{"compound": "gaseous ZnEt(NH2)", "system": "name: amido(ethyl)zinc", "method": "G0W0@ωB97X-D3(BJ)//ωB97X-D3(BJ)", "EB of occupied level 1 (numbered from the HOMO, degenerate levels grouped) [eV]": 9.0}
{"compound": "second intermediate in the aqueous cleavage of the Si-O bond of Si(OH)3-OB(OH)3⁻ (a cluster model of borosilicate glass) by H3PO4 with H3O⁺", "system": "3 further explicit waters, etchant at 1 mol/L, its parts already together, associative path; at this point: adduct", "method": "ωB97M-V/SMD//B3LYP-D4", "WBI of the Si–O bond to the leaving group": 0.36, "intrinsic atomic orbital (IAO) charge on the Si center [e]": 1.89, "leaving O atom charge (IAO) [e]": -0.71}
{"compound": "formation of neutral [VO(C₆H₆O₇)(OH)(H₂O)] and H⁺ from the [VO(C₆H₇O₇)(OH)(H₂O)]⁺ cation in water", "system": "ligand, in any protonation state: citrate", "method": "ωB97M-V/SMD//B3LYP-D4 with 12 explicit outer waters", "remark": "this method missed its lab check; the method's mean absolute error on like measurements is 1.6 log units", "pK_a at 25 °C": -1.9, "standard Gibbs free energy of reaction at 25 °C [kJ mol⁻¹]": -11.0}
{"compound": "gas-phase product complex Ta(N(CH₃)₂)4(OOH)·HN(CH₃)₂ from the protonolysis Ta(N(CH₃)₂)5 + H₂O₂", "system": "spin singlet", "method": "PBE0-D3(BJ)//ωB97X-D3(BJ)", "remark": "not checked against measurements", "298 K enthalpy referenced to the isolated reactants [kJ mol⁻¹]": -102.8}
{"compound": "β-Ga2O3", "space_group": "C2/m", "system": "K on Ga's site, charge +2, spin 2, on the Ga site with 4 O at a mean 1.84 Å, about C1 symmetry, nucleus: O with 2 Ga at 1.85 to 1.87 Å and 1 K at 2.29 Å, 3.77 Å from the atom with the most spin", "method": "DD-PBE0 on HSE06 geometries", "remark": "a lower, rearranged state exists; the ground state is unsure", "isotropic part of the ¹⁷O hyperfine tensor [MHz]": -16.9, "A_dip(¹⁷O) (A∥ = A_iso + 2A_dip) [MHz]": -25.6, "Voronoi spin population of the atom [electrons]": 0.641}
{"compound": "interstitial oxygen in low-density amorphous InGaZnO₄ (5.24 g/cm³)", "system": "mean across sites", "method": "HSE", "remark": "a learned potential made the glass; not checked against measurements; it may sooner change its charge at some sites; a lower hop is often missed; the sites that gave a value needn't be typical", "lowest single-hop barrier (charge -2, the spare oxide ion moves on) [eV]": 0.90}
{"compound": "hydroxylated m-HfO₂(1̄11) with 2.3 terminal OH, 2.3 bridging OH and 2.3 H₂O per nm²", "system": "surface Hf atom (bonded to 6 O, and to O of the adsorbate; 1.9 Å below the adsorbate-free surface's top heavy atom) beside reacted hexafluoroacetylacetone (enol) (split into C5HF6O2 (on Hf) and H (on O)), surface concentration Γ = 0.76 nm⁻²", "method": "PBEsol ΔSCF on r2SCAN+rVV10 geometries", "remark": "its lab check passed, but had no case like this; other products may be lower; less sure for a transition metal in a compound", "Hf 4f7/2 binding energy shift relative to the substrate peak [eV]": 0.45}
{"compound": "α-cristobalite SiO2(101) with 4.9 single silanols per nm²", "system": "band of the umbrella of CH3 bonded to N (4 modes per cell) at the reacting site after the step Hf-O-H* + SiH(NMe2)3 → Hf-O-SiH(NMe2)2* + HNMe2 (earlier: HfCl4 binds at O-H and loses Cl as HCl, then H2O replaces the grafted group's Cl with OH, releasing HCl (three times)), 1.6 nm² cell", "method": "rev-vdW-DF2", "remark": "such values missed their lab check in r2SCAN+rVV10; the product may have lower forms", "intensity-weighted band center in the harmonic approximation [1/cm]": 1403}
{"compound": "initially unpassivated 4H-SiC(112̄0) with 11.2 nm⁻² adsorbed Cl", "system": "surface unit cell of 1.07 nm²", "method": "r2SCAN+rVV10", "remark": "a rebuilt layer, which a real surface needn't reach", "mean Bader charge before the modification, lifted surface Si bonded to 2 Cl of the added atoms [e]": 2.76, "⟨q_Bader⟩ after modification, lifted surface Si bonded to 2 added Cl [e]": 2.90, "average length of the intact Si–C back bonds before surface modification (lifted surface Si bonded to 2 added Cl) [angstrom]": 1.764, "⟨d(Si–C)⟩ after modification (unbroken back bonds, lifted surface Si bound to 2 added Cl) [angstrom]": 1.802}
{"compound": "aqueous cleavage of the Si-Sb bond of Si(OH)3-SbH2 (a cluster model of antimony-doped silicon) by F⁻", "system": "microsolvated by 3 extra waters, 1 mol/L etchant, associative route", "method": "ωB97M-V/SMD//B3LYP-D4", "remark": "this method missed its lab check", "electronic complexation energy (reactant complex minus separated reactants) [kJ mol⁻¹]": -58.3, "ΔE_elec of TS1 (Si-F formation) vs. separated reactants [kJ mol⁻¹]": -41.7, "relative electronic energy of the first intermediate (adduct, separated reactants = 0) [kJ mol⁻¹]": -61.3, "electronic energy change from the isolated reactants to the second intermediate (bond cleaved, center bearing a new group) [kJ mol⁻¹]": -90.5, "electronic energy change from the separated reactants to transition state 3 (hydrogen transfer) [kJ mol⁻¹]": -48.4, "electronic energy ΔE of the product complex referenced to the free reactants [kJ mol⁻¹]": -119.9}
{"compound": "the aqueous cleavage of the Ti-O bond of Ti(OH)2F-OTi(OH)3 (a cluster model of TiO2) by H2O2 (keeping its O-O bond)", "system": "3 further explicit waters, etchant at 1 mol/L, an alternative to the lowest path found, a path on which the metal first binds the new group", "method": "r2SCAN-D4/SMD//B3LYP-D4", "remark": "this method missed its lab check; the metal has fewer neighbors than in many solids, so may react far more easily than its film; the metal may hold too few waters; ωB97M-V's barriers on metals are below measured ones; forms with a further bridge, which can be much lower, were left out", "activation free energy at 25 °C (largest rise from the reactants or any earlier minimum) [kJ mol⁻¹]": 52.7}
{"compound": "reaction OH* → H* + O* on Ni-terminated δ-Ni2Si(100) (axes b < a < c) precovered with 13.4 Si per nm²", "system": "1.05 nm² surface supercell", "method": "harmonic transition-state theory on RPBE//rev-vdW-DF2", "remark": "the surface itself rearranges; the barrier may be too high, as the path starts above the reactants' lowest state", "log10 k_fwd (s⁻¹) at 200 °C": 1.0, "log10 k_fwd (s⁻¹) at 300 °C": 3.0, "log10 k_fwd (s⁻¹) at 400 °C": 4.4, "common logarithm of the rate constant of the back reaction in s⁻¹ per site, at 300 °C and unit coverages": -1.2}
{"compound": "RuSi", "space_group": "Pm3̄m, cubic", "system": "Nb diffusion via vacancies, replacing silicon, with a silicon-site vacancy as its partner", "method": "RPBE on r2SCAN geometries", "remark": "not checked against measurements; activation energies built on it missed their lab check", "migration barrier in all three dimensions [eV]": 3.74, "highest transition-state energy among the impurity hops, referenced to the ground-state impurity–vacancy complex [eV]": 3.74}
{"compound": "pristine Mo(110) slab", "system": "band of the symmetric Mo-C stretch of CH2 bonded to C and three Mo (mixed with the skeletal bend at Mo bonded to C and 10 Mo; one mode per cell) at the reacting site after the step Et* → CH2=CH2* + H* (earlier: Et is adsorbed alone), 1.1 nm² supercell", "method": "GGA-PBEsol", "remark": "the product may have lower forms", "⟨d⟩ of the stretching bonds [angstrom]": 2.360}
{"compound": "H-decorated V_N near the interface between Si₃N₄ and the polar GaN surfaces", "system": "GaN(0001)/a-Si₃N₄, Ga face, interface 1, distance 1.5 Å into a-Si₃N₄", "method": "HSE", "remark": "one site in one model; the defect moves or rebonds away from this site; the passivant doesn't stay bonded at the defect; not checked against measurements", "ΔE(passivation) with H₂ molecules as the source or sink of atoms, for εF at midgap in GaN (negative values exothermic) [eV]": -0.58}
{"compound": "gas-phase reaction CoCp(CO) + Si(OOH)(OSiH3)3 → CoH(OOSi(OSiH3)3)Cp(CO)", "system": "second reactant: a molecular model of a hydroperoxide; surface modeled: silica", "method": "ωB97X-D3(BJ)", "activation entropy at 298 K and 1 bar relative to the separated reactants on the singlet surface [J/(mol K)]": -233.1, "ΔZPE‡ (singlet, relative to separated reactants) [kJ mol⁻¹]": -3.3}
{"compound": "zinc-blende CdS", "space_group": "F-43m", "system": "Pt on Cd's site", "method": "HSE", "shortest Pt–S separation, defect charge +1 [angstrom]": 2.39, "displacement of Pt from the lattice site in charge state +1 [angstrom]": 0.03, "shortest Pt–S separation, defect charge -1 [angstrom]": 2.31, "displacement of Pt from the lattice site in charge state -1 [angstrom]": 0.84}
{"compound": "elementary step CH₃CH(CH₃)NC(CH₂)NCH(CH₃)CH₃* → CH₃CH(CH₃)NC(CH₂)NC(CH₃)CH₃* + H* on the Al/Cu-terminated η2-CuAl(001) surface, with cell axes ordered b < c < a", "method": "RPBE//rev-vdW-DF2", "remark": "not checked against measurements", "ΔE_rxn (species adsorbed separately) [eV]": 0.68}
{"compound": "CH₃O* on p-cymene-precovered Ru(0001) (0.6 cymene/nm²)", "system": "1.59 nm² cell, cymene: p-cymene", "method": "rev-vdW-DF2", "shortest interfacial O–Ru bond, adsorbate O to surface Ru [angstrom]": 2.15, "internal C-H bond length of the adsorbate [angstrom]": 1.10, "internal C-O bond length of the adsorbate [angstrom]": 1.44}
{"compound": "hydroxylated monoclinic ZrO2(-111), with 4.5 bridging OH per nm²", "system": "surface Zr atom (bonded to 6 O, and to N of the adsorbate; 1.5 Å below the adsorbate-free surface's top heavy atom) beside intact adsorbed SiH2(NEt2)2, coverage 0.75 per nm²", "method": "PBEsol ΔSCF on r2SCAN+rVV10 geometries", "remark": "its lab check passed, but had no case like this; its calibration, in a metal, may not carry over; a bond of the surface opens; less sure for a transition metal in a compound", "EB(Zr 3d5/2) (adsorbate-free surface E_vac = 0, calibrated to one experimental line) [eV]": 185.60}
{"compound": "the reaction Al(N(CH3)2)(Me-amd)* → Al(Me-amd)* + N(CH3)2* on Al-terminated Ni2Al3(10-11)", "system": "Me-amd: N,N'-dimethylacetamidinate", "method": "optB88-vdW//rev-vdW-DF2", "remark": "this method puts whole depositions too far uphill", "ΔE_rxn (species adsorbed separately) [eV]": -0.21}
{"compound": "amorphous gallium-zinc oxide (1:1 Ga:Zn)", "system": "Ga atom (bonded to 4 O; 3.83 Å from the defect) at interstitial H (charge -1; as H on metal; nearest metals Zn at 1.7 Å, Zn at 1.8 Å, Zn at 2.3 Å, Zn at 2.4 Å and Zn at 2.7 Å)", "method": "HSE06 on r2SCAN geometries", "remark": "such values missed their lab check; a learned potential made the glass; usually not the lowest form at this charge; includes a lasting rearrangement of the glass", "gallium-71 quadrupolar coupling C_Q [MHz]": -20.1}
{"compound": "the reaction Si3H8* → SiH3SiH2SiH2* + H* on Ni/Si-terminated NiSi(111) precovered with 2.6 PF3 per nm²", "system": "1.16 nm² cell", "method": "rev-vdW-DF2", "remark": "this method missed its lab check on clean surfaces' barriers", "Ea,rev (from separately adsorbed products) [eV]": 1.49, "coverage-induced shift of the transition-state energy from its clean-surface value, both relative to the gas phase [eV]": 0.37}
{"compound": "amorphous mixed oxide of indium, gallium and zinc in the atomic proportions 5:1:6", "system": "Zn atom (neighbours O at 1.95, 1.97 and 2.04 Å; H at 1.61 Å; nearest metal Zn at 2.80 Å; 1.61 Å from the defect) at an O vacancy holding two H (charge 0; as two H on metals; the missing O was bonded to 1 In and 2 Zn; nearest metals Zn at 1.9 Å, In at 2.1 Å, Zn at 2.1 Å, Zn at 2.8 Å and Zn at 3.0 Å)", "method": "HSE06 ΔSCF on r2SCAN geometries", "remark": "not checked against measurements; a learned potential made the glass; includes a lasting rearrangement of the glass", "Zn 2p BE shift vs. mean Zn BE of the defect-free film [eV]": 0.15}